Q: What does r2SCAN+rVV10 give for TaTeS (No. 11)?
A: The average QTAIM charge of Ta is 1.54 e, the average QTAIM charge of Te is -0.54 e and the average QTAIM charge of S is -1.01 e.

Task: estimate the r2SCAN+rVV10 result for Tl₃Ce₃TiS₈ (No. 166).
Answer: average QTAIM charge of Tl 0.63 e, average QTAIM charge of Ce 1.86 e, average QTAIM charge of Ti 1.89 e and average QTAIM charge of S -1.17 e